Q: What does rev-vdW-DF2 on r²SCAN+rVV10 geometries give for the reaction Si-O + HCl → Si-Cl + H-O of one molecule with one Si-O bond in amorphous SiO$_{2}$ (densified) (attack on Si bonded to 4 O, cleaving one 1.65 Å bond to O that bridges 2 Si at 123°, site chosen for low product energy) (remark: not checked against measurements; the glass is a bond-switching model)?
A: The energy of the molecule beside the bond before it reacts (relative to the free gas and the empty glass) is 0.62 eV.